DFT results

## SiH3(NMe2) adsorbed on bare hexagonal La2O3(0001), coverage 0.83 per nm², intact
r²SCAN+rVV10 results
shortest bond from adsorbate N to surface La: 2.61 Å
shortest bond from adsorbate H to surface La: 2.35 Å
shortest bond from adsorbate Si to surface O: 1.70 Å
largest change in Si-N bond length on adsorption: 0.175 Å
largest change in Si-H bond length on adsorption: 0.133 Å